DFT results

formula & space group & case & functional & remark & result \\
\hline
Bi2Si3O9 & P63/m, No. 176 & Cr_Bi, on 1 of 4 sublattice sites & r2SCAN+rVV10 & doubtful: it includes the strain energy of another functional's geometry & substitution energy E_sub -0.34 eV \\
Mg4SSe3 & Pmn21, No. 31 & - & HSE06 & - & lattice parameter a 8.357 Å; length of lattice vector b 7.236 Å; c lattice constant 6.720 Å \\